CuK3S2 (R-3c, no. 167) / r²SCAN+rVV10 / Wulff-averaged surface energy: 0.37 J m-2 / surface area fraction of the dominant form on the equilibrium crystal shape: 54 % / ECS flatness: 1 / elongation of the equilibrium crystal habit: 1.39 / Wulff crystal sphericity: 0.92 / energy of formation of a 5 nm nanocrystal: -0.991 eV per atom
MgLiKTe2 (I-4m2, no. 119) / r2SCAN / splitting between the spin-up and spin-down conduction band minima: 0.00 eV / CB to CB+1 separation ΔE at the CBM k-point: 0.58 eV / minimum splitting between the top two valence bands near the VBM: 0.20 eV / m_h* along the lightest direction: 0.36 m0 / maximum eigenvalue of the hole effective-mass tensor: 1.60 m0 / splitting between the spin-up and spin-down valence band maxima: 0.00 eV
Y4Hf6Ga2N5 (C2/m), (101) surface / PBEsol / surface energy: 1.77 J m-2
MoRb2O4 (Fd-3m, no. 227) / HSE06 / theoretical minimum direct band gap: 6.18 eV / theoretical SOC-corrected band gap: 6.12 eV
VRb3Se3S (Pnma, no. 62) / r²SCAN+rVV10 / bulk elastic modulus: 20 GPa
NaCuMgTe2 (P3m1) / r2SCAN / enthalpy of formation: -0.78 eV per atom
SnSi2O6 (C2/c, no. 15) / r2SCAN / D_calc: 4.12 g/cm3 / decomposition energy ΔE_d (compound minus competing phases): 51 meV/atom / E_coh per atom: 5.85 eV per atom
Ga2Al8As5P5 (C2) / HSE06 / volume per atom: 21.7 Å³/atom